Computed values

AgIn<sub>3</sub>Sn<sub>2</sub> (No. 65)
functional: r²SCAN
formation energy per atom: 0.10 eV atom⁻¹

lead sesquioxide (Pb<sub>2</sub>O<sub>3</sub>) (No. 167)
functional: r²SCAN
formation energy per atom: -1.03 eV atom⁻¹
lab value: Pb2O3 (P21/c): formation enthalpy = -491.7 kJ/mol (298 K)